Calculated properties

bare Ta(110), surface Ta atom (bonded to 10 Ta, and to 2 C and Hf of the adsorbate; 0.1 Å above the adsorbate-free surface's top heavy atom) beside intact adsorbed HfCp(NMe2)3, coverage 0.81 per nm² | r2SCAN ΔSCF on r2SCAN+rVV10 geometries (remark: its lab check passed, but had no case like this; partly dissociated, with a bond stretched by over 18%) | BE(Ta 4f7/2) relative to the Fermi edge with single-line experimental calibration: 22.02 eV | XPS chemical shift of Ta 4f7/2 from the substrate component: 0.45 eV | Ta 4f7/2 initial-state shift vs. the substrate line: 0.45 eV | Ta 4f7/2 XPS shift due to final-state effects, measured from the substrate's own peak: 0.00 eV
bare θ-TaN(0001), ending in Ta, surface Ta atom (bonded to 3 N, and to O of the adsorbate; level with the adsorbate-free surface's top heavy atom) beside reacted MeOH (split into CH3O (on Ta) and H (on Ta)), coverage 1.12 per nm² | r2SCAN ΔSCF on r2SCAN+rVV10 geometries (remark: its lab check passed, but had no case like this; the surface is metastable, as it has a lower form; its calibration, in a metal, may not carry over; other products may be lower) | BE(Ta 4f7/2) relative to the Fermi edge with single-line experimental calibration: 22.89 eV